1. cubic AsIrTe (space group #198): r2SCAN+rVV10 calculated band gap 1.03 eV
2. Os3Al2Ge3 (space group P-4n2): HSE06 hybrid DFT calculated band gap 1.31 eV
3. monoclinic F6Na2O16SiW4Zn4 (space group #12), nonmagnetic calculation: r2SCANh calculated band gap 4.43 eV
4. Pb4Zr3GeO12 (space group R3m): HSE06 hybrid DFT calculated band gap 4.06 eV